Computed values

formula & space group & system & functional & result \\
\hline
CdZn₃Se₂Te₂ & P3m1 & (112̄0)-oriented surface, 8.4 Å thick film & HSE06 hybrid DFT & mean distance to the nearest neighbour 2.504 Å; distance between the film's outermost nuclei 7.513 Å; shortest distance between two atoms 2.387 Å \\
Ti7Co3 & P63mc & neutral Ti vacancy (site 3 of 3), 40-atom cell, Ti-rich & r2SCAN meta-GGA & formation energy 2.1 eV \\
Mn₃Ga & - & thin film exposing the (101̄0) face, around 9 angstroms thick, outermost gallium swapped out for zinc & HSE06 hybrid DFT & calculated band gap 0.0 eV \\
MgAuBiTe3 & P21/m & (100) surface, 8.4 Å film & DFT (PBEsol) & electron affinity 3.9 eV \\